Calculated properties

crystal & space group & system & functional & remark & result \\
\hline
tetragonal cesium rubidium telluride CsRbTe & P4/nmm & antimony replacing tellurium, 1 in 8 & DFT (r2SCAN) & - & net spin magnetic moment per cell 1 μ_B \\
OsClBr3 & Cc & neutral Os vacancy, 30-atom cell & r²SCAN+rVV10 & - & net spin magnetic moment per cell 12 μ_B; largest local magnetic moment (spin contribution) 1.604 μ_B \\
orthorhombic Mg2SiO4 & Cmc21 & rhodium replacing silicon, 1 in 6 & MVS & - & net spin magnetic moment per cell 1.001 μ_B; largest local magnetic moment (spin contribution) 0.576 μ_B \\
orthorhombic Y3SbO7 & Cmcm & hafnium replacing yttrium (8-fold site), 1 in 12 & DFT (PBEsol) & doubtful: two programs disagree under PBEsol & net spin magnetic moment per cell 0.926 μ_B \\
post-perovskite MgGeO3 & Cmcm & V substituting for Ge, 1 in 6 & TASK & - & net spin magnetic moment per cell 1 μ_B; largest local magnetic moment (spin contribution) 1.089 μ_B \\
hexagonal tin bromide SnBr2 & P63/m & neutral tin-on-bromine antisite (2-fold site), 36-atom cell & DFT-LDA & - & net spin magnetic moment per cell 0.998 μ_B; largest local magnetic moment (spin contribution) 0.245 μ_B \\
pyrochlore Y2V2O7 & - & magnesium replacing vanadium, 1 in 8 & hybrid DFT (HSE06) & - & net spin magnetic moment per cell 5 μ_B; largest local magnetic moment (spin contribution) 0.862 μ_B \\
trigonal Hg2Zn4SeTe5 & P3m1 & neutral missing tellurium atom (site 3 of 5), 36-atom cell & DFT (r2SCAN) & doubtful: the cell, or its vacuum, may be too small for this result & net spin magnetic moment per cell 0.222 μ_B; largest local magnetic moment (spin contribution) 0.044 μ_B \\